Compound, Symmetry, System, experiment, Method, Remark, Result
Cu22Zn2Zr3Mg9, "P31m, No. 157", middle dopant pair, -, r²SCAN, -, a-axis length 8.605 Å; c lattice constant 8.027 Å; shortest Zn–Zn distance 3.998 Å
Cr2MnTeO8, "Cmmm, No. 65", -, -, r²SCAN, not the ground state, a-axis length 6.299 Å; lattice parameter b 6.452 Å; c lattice constant 5.993 Å
GaAl2P2Sb, Cm, -, -, r²SCAN, -, a-axis length 13.34 Å; lattice parameter b 4.024 Å; c lattice constant 5.700 Å
Zn4STe3, Amm2, "Sb substituting for Te (site 1 of 2), 1 in 12", -, r²SCAN, -, a-axis length 4.163 Å; lattice parameter b 8.431 Å; c lattice constant 11.91 Å; mean dopant-site bond length (CN = 4) 2.584 Å; relative variation of the volume per atom -0.269 %
ScNa2O6I, "R-3, No. 148", -, -, r²SCAN, -, a-axis length 5.480 Å; c lattice constant 13.44 Å
Al3AuLa3Si2, "P-62m, No. 189", -, -, r²SCAN, -, a-axis length 7.295 Å; c lattice constant 4.438 Å; ρ_calc 6.095 g/cm³; mean nearest-neighbor separation 2.892 Å; minimum nearest-neighbour distance 2.779 Å
Zn4RbP3, "R-3m, No. 166", "Sb_P (4-fold site), on 1 of 12 sublattice sites", -, r²SCAN, -, a-axis length 4.076 Å; c lattice constant 35.43 Å; mean dopant-site bond length (CN = 4) 2.555 Å; relative variation of the volume per atom 3.062 %
GaSc5Te4, "I4/m, No. 87", -, -, r²SCAN, -, a-axis length 9.245 Å; c lattice constant 5.806 Å
Al3Cu2Rh, "P4/mmm, No. 123", -, -, r²SCAN, -, a-axis length 2.997 Å; c lattice constant 8.712 Å; ρ_calc 6.597 g/cm³; mean nearest-neighbor separation 2.565 Å; minimum nearest-neighbour distance 2.562 Å
Hf2Sn2S5Se3, Pm, "Te substituting for S (site 3 of 5), 20% Te", -, r2SCAN+D3(BJ), -, a-axis length 6.462 Å; lattice parameter b 3.744 Å; c lattice constant 12.45 Å; mean dopant-site bond length (CN = 3) 2.880 Å; relative variation of the volume per atom 4.190 %
Mo2WNb, "P4/mmm, No. 123", -, -, r²SCAN, -, a-axis length 4.508 Å; c lattice constant 3.186 Å
Yb2ZnS2Te2O14, P-1, -, -, PBEsol, -, a-axis length 5.429 Å; lattice parameter b 7.966 Å; c lattice constant 8.097 Å
ordered W0.25Mo0.75Se2, "P-6m2, No. 187", "Cl_Se (site 2 of 4), Cl doping level: 4.17%", -, r2SCAN+D3(BJ), -, a-axis length 3.297 Å; c lattice constant 25.97 Å; mean dopant-site bond length (CN = 3) 2.503 Å; relative variation of the volume per atom -0.558 %
sudovikovite (PtSe2), -, "Na_Pt, on 1 of 18 sublattice sites", -, r2SCAN+rVV10, -, a-axis length 3.755 Å; c lattice constant 5.088 Å; mean dopant-site bond length (CN = 6) 2.753 Å; relative variation of the volume per atom -1.924 %
orthorhombic WP2, -, "Au_W, Au doping level: 12.5%", -, r²SCAN, -, a-axis length 3.199 Å; lattice parameter b 11.32 Å; c lattice constant 5.034 Å; mean dopant-site bond length (CN = 7) 2.626 Å; relative variation of the volume per atom 2.708 %
K2CdSnS4, I-4, -, "K2CdSnS4 (monoclinic): density 3.209 g/cm³ (calculated from lattice parameters, X-ray)", HSE06, -, a-axis length 7.236 Å; c lattice constant 9.042 Å; ρ_calc 3.069 g/cm³; mean nearest-neighbor separation 2.616 Å; minimum nearest-neighbour distance 2.398 Å